First-principles data

C6H8Na2O11S2 (P-1)
functional: r2SCAN+rVV10
hole mass along the a-axis: 2.3 m0
effective mass of holes at 19° to the ac-plane normal: 38 m0

CsF₄ (P2₁/c)
functional: DFT (r2SCAN)
mh* (5° from a): 11 m0
hole effective mass along the b axis: 16 m0
hole effective mass at 5° from the normal to the ab plane: 35 m0